| Crystal | Case | Method | Remark | Saddle-point energy relative to the neutral dangling bond and NH$_{3}$ at infinite separation [eV] |
|---|---|---|---|---|
| Si₂Ge-back-bonded Ge dangling bond near the interface of SiO$_{2}$ with strain-free Si$_{0.25}$Ge$_{0.75}$(001) | 1.4 Å into the Si0.25Ge0.75 from interface 1, total charge 0, reaction: Ge• + NH3 → Ge-NH2 + H | HSE06 | one path at one site in one model; the bonds that change differ from those named; the released atom ends up bonded, not free; an end point may not be fully relaxed; not checked against measurements | 1.97 |
| SiO$_{2}$ on biaxially strained Si$_{0.5}$Ge$_{0.5}$(001) (in-plane lattice constant of Si) | Si dangling bond (backed by two Si and one Ge, a centre of the Pb family) near the interface, 0.9 Å into the Si0.5Ge0.5 from interface 1, total charge 0, reaction: Si• + NH3 → Si-NH2 + H | HISS | one path at one site in one model; the bonds that change differ from those named; the released atom ends up bonded, not free; may include a change elsewhere in the stack; not checked against measurements | 0.90 |
| SiO$_{2}$ on biaxially strained Si$_{0.75}$Ge$_{0.25}$(110) (in-plane lattice constant of Si) | Si dangling bond (backed by three Si, a centre of the Pb family) near the interface, 0.9 Å into the Si0.75Ge0.25 from interface 1, total charge 0, reaction: Si• + NH3 → Si-NH2 + H | RPBE | one path at one site in one model; the bonds that change differ from those named; the released atom ends up bonded, not free; not checked against measurements | 1.32 |